Calculated properties

[r2SCAN (CP2K, relaxed, arrangements: 3)] Si hopping along Si⁰-Si³⁺-O at a Si(110)/SiO2 interface, model A (entry 7: Si-Si 2.34 Å, Si-O-Si 131°): site energy difference (final site minus initial site) = 0.000 eV